DFT results

We ran SevenNet-0 (machine-learned potential) on Ti3MoMn4 (Fmmm) and found that its formation energy is -0.34 eV/atom.

We ran HSE06+D3(BJ) on Nb2Hf2S7Te (Pm) and found that its formation energy is -1.30 eV/atom.

When MgSnBi2 (P4/mmm) is calculated with r2SCAN, the formation energy is 0.09 eV/atom.

We ran r2SCAN on Cu3Ag3Sn2Sb2 (Pm) and found that its formation energy is 0.13 eV/atom.

We ran HSE06+D3(BJ) on C2H4As4 (Cc) (remark: doubtful: it includes the strain energy of another functional's geometry) and found that its formation energy is 0.14 eV/atom.

When Zn2TiSe4 (I-42m) is calculated with PBEsol, the formation energy is -0.69 eV/atom.

When Zr5Pt3 (P-4m2) is calculated with r2SCAN, the formation energy is -0.81 eV/atom.

When MgZr3O (Cmcm) is calculated with LDA (remark: doubtful: it includes the strain energy of another functional's geometry), the formation energy is -1.26 eV/atom.

When Hf2NbS3Te3 (P3m1) is calculated with HSE06+D3(BJ) (remark: doubtful: it includes the strain energy of another functional's geometry), the formation energy is -1.16 eV/atom.

When Ni2Au3CuSn6 (P-31m) is calculated with MS2 (remark: doubtful: it includes the strain energy of another functional's geometry), the formation energy is -0.27 eV/atom.

We ran PBEsol on Ir3Ni2Cu (P3m1) and found that its formation energy is 0.09 eV/atom.

We ran PET-OMat-S (machine-learned potential) on Ni4PdAgIn6 (P2/m) and found that its formation energy is -0.17 eV/atom.